{"formula": "Y2TaN3O", "sg": "Immm", "xc": "HSE06", "volume [Å³/atom]": 13.5}